B at the coincidence interface of Ru(0001) with N-terminated TiN(111), one solute atom per 1.01 nm², matched at 16:13 surface cells, rotated by 13.9°, TiN strained by 0.3% and 0.3% by RPBE (remark: the same calculation in r2SCAN missed its lab check; an idealized interface, with no sites tried inside the TiN) -> Rice-Wang change in the work of separation per solute atom (negative if embrittling) (solute on the Ru fracture surface) -0.20 eV
S substituting for Si at the coincidence interface of tetragonal MoSi2(110) with Ru(0001), 1 solute per 1.24 nm², 7:19 surface unit cell match, twist angle 4.2°, Ru strain 1.6% and 1.3% by r2SCAN meta-GGA (remark: this method missed its lab check; an idealized interface, with no sites tried inside the Ru; the conductor would break within itself first) -> Rice-Wang change in the work of separation per solute atom (negative if embrittling) (solute on the MoSi2 fracture surface) -1.42 eV, change in the work of separation per area (solute on the MoSi2 fracture surface) -0.18 J/m²
In at the Σ9 (114)[1-10] symmetric tilt grain boundary in bcc Mo, one solute atom per 0.84 nm² by DFT (PBEsol) (remark: only its sign in r2SCAN was checked against measurements) -> Rice-Wang change in the work of separation per solute atom (negative if embrittling) (solute left where the cleavage finds it) -1.08 eV
interfacial B in the Cu(111)/Si3N4(0001) coincidence interface (beta polymorph of Si3N4), 1 solute per 0.50 nm², 9:1 surface unit cell match, twist angle 0°, Si3N4 strain -0.3% and -0.3% by RPBE (remark: the same calculation in r2SCAN missed its lab check; an idealized interface, with no sites tried inside the Si3N4; the fracture surfaces are metastable; the conductor would break within itself first) -> Rice-Wang change in the work of separation per solute atom (negative if embrittling) (solute on the Cu fracture surface) 0.29 eV
S substituting for Al at the NiAl(110)/Ta-terminated WC-type TaN(0001) coincidence interface, 1 solute per 1.51 nm², 13:20 surface unit cell match, twist angle 16.1°, TaN strain 1.5% and -0.6% by DFT (PBEsol) (remark: the same calculation in r2SCAN missed its lab check; an idealized interface, with no sites tried inside the TaN; the conductor would break within itself first) -> Rice-Wang change in the work of separation per solute atom (negative if embrittling) (solute on the NiAl fracture surface) 0.28 eV
In solute at the (10-12)[1-210] symmetrical tilt grain boundary in hcp Ru, one impurity atom per 0.69 nm² by r2SCAN meta-GGA (remark: only its sign was checked against measurements) -> Rice-Wang change in the work of separation per solute atom (negative if embrittling) (solute at its most stable site on either fracture surface) -2.17 eV, change in the work of separation per area (solute at its most stable site on either fracture surface) -0.51 J/m²
Ru-doped Σ27(115)[1-10] STGB in fcc Cu, one impurity atom per 1.00 nm² by DFT (PBEsol) (remark: only its sign in r2SCAN was checked against measurements) -> Rice-Wang change in the work of separation per solute atom (negative if embrittling) (solute at its most stable site on either fracture surface) 0.21 eV
Ti at the Mo(110)/α-quartz SiO2(0001) coincidence interface with O-terminated SiO2, 1 solute per 1.19 nm², 17:6 surface unit cell match, twist angle 4.7°, SiO2 strain -0.9% and -4.3% by DFT (PBEsol) (remark: the same calculation in r2SCAN missed its lab check; an idealized interface, with no sites tried inside the SiO2; the partner has distorted; the conductor would break within itself first; the fracture surfaces are metastable; the bare oxygen-rich face may have a lower form) -> Rice-Wang change in the work of separation per solute atom (negative if embrittling) (solute on the Mo fracture surface) 0.73 eV
substitutional Si on the Ru site at the Σ3 (111)[1-10] symmetric tilt grain boundary of CsCl-type RuAl, one impurity atom per 0.62 nm² by r2SCAN meta-GGA (remark: not checked against measurements; the fracture surfaces are metastable) -> Rice-Wang change in the work of separation per solute atom (negative if embrittling) (solute at its most stable site on either fracture surface) -0.91 eV, change in the work of separation per area (solute at its most stable site on either fracture surface) -0.24 J/m², free-surface segregation energy from a substitutional site in bulk RuAl (negative if bound) (solute at its most stable site on either fracture surface) -2.29 eV
S substituting for Si at the Σ5 (310)[001] symmetric tilt grain boundary in fluorite NiSi2, one impurity atom per 0.92 nm² by RPBE (remark: not checked against measurements; the fracture surfaces are metastable; the cut leaves faces that lie above the crystal's plain ones) -> Rice-Wang change in the work of separation per solute atom (negative if embrittling) (solute at its most stable site on either fracture surface) -1.59 eV
C11b MoSi2 with Cl substituted on Si sites at the (103)[010] symmetric tilt grain boundary, one impurity atom per 0.99 nm² by RPBE (remark: not checked against measurements) -> Rice-Wang change in the work of separation per solute atom (negative if embrittling) (solute at its most stable site on either fracture surface) -4.02 eV
Al substituting for Si at the coincidence interface of C54 TiSi2(001) with Ru(0001), one solute per 0.79 nm² of interface, 1:3 commensurate surface cells, twist angle 29.9°, in-plane strains of 2% and 1.4% in Ru, axes chosen so that a < b < c by DFT (PBEsol) (remark: the same calculation in r2SCAN missed its lab check; an idealized interface, with no sites tried inside the Ru; the conductor would break within itself first) -> Rice-Wang change in the work of separation per solute atom (negative if embrittling) (solute on the Ru fracture surface) -0.06 eV
Al substituting for Co at the coincidence interface of B20 CoSi(001) with O-terminated α-quartz SiO2(0001), one solute atom per 1.54 nm², matched at 8:7 surface cells, rotated by 0°, SiO2 strained by 2.9% and 1.8% by DFT (PBEsol) (remark: the same calculation in r2SCAN missed its lab check; an idealized interface, with no sites tried inside the SiO2; the partner has distorted; the host has moments that may be an artifact; the interface was relaxed in a higher electronic state; the fracture surfaces are metastable; the conductor would break within itself first; the bare oxygen-rich face may have a lower form) -> Rice-Wang change in the work of separation per solute atom (negative if embrittling) (solute on the CoSi fracture surface) 0.06 eV
interfacial Mg in the Cu(111)/N-TiN(111) coincidence interface (N-terminated TiN), 1 solute per 0.66 nm², 4:3 surface unit cell match, twist angle 30°, TiN strain -2.4% and -2.4% by r2SCAN meta-GGA (remark: this method missed its lab check; an idealized interface, with no sites tried inside the TiN; the two sides sheared, so it depends on the coverage) -> Rice-Wang change in the work of separation per solute atom (negative if embrittling) (solute on the TiN fracture surface) -1.66 eV, change in the work of separation per area (solute on the TiN fracture surface) -0.40 J/m²
W(Ti) Σ3 (111)/[1-10] symmetric tilt grain boundary, bcc W host with Ti at the boundary, one impurity atom per 0.70 nm² by DFT (PBEsol) (remark: only its sign in r2SCAN was checked against measurements) -> Rice-Wang change in the work of separation per solute atom (negative if embrittling) (solute at its most stable site on either fracture surface) -0.64 eV
S at the Σ5 (001) twist GB in fcc Ir, one impurity atom per 0.74 nm² by DFT (PBEsol) (remark: only its sign in r2SCAN was checked against measurements) -> Rice-Wang change in the work of separation per solute atom (negative if embrittling) (solute left where the cleavage finds it) -2.87 eV